Computed values

Q: What does DFT (LDA) give for CaF2-type NiSi2?
A: The mean density of states in a window of roughly ±0.2 eV centred on E_F is 0.288 states/eV per atom and the mean carrier speed at the Fermi energy is 6.646 10⁵ m/s.

Task: estimate the SCAN result for TiNaNBr [R3m, rhombohedral] (+3% biaxial strain in the (0001) plane, other dimensions held) (remark: doubtful).
Answer: mean density of states in a window of roughly ±0.2 eV centred on E_F 0.207 states/eV per atom and spin polarisation near the Fermi level 99.76 %

Task: estimate the DFT-PBEsol result for InAu [Pm-3m, cubic].
Answer: mean density of states in a window of roughly ±0.2 eV centred on E_F 0.437 states/eV per atom and mean carrier speed at the Fermi energy 10.69 10⁵ m/s

Q: What does WC give for Al2Ti [Cmmm, orthorhombic] (+2.4% uniaxial strain along [100], other dimensions held)?
A: The mean density of states in a window of roughly ±0.2 eV centred on E_F is 0.475 states/eV per atom.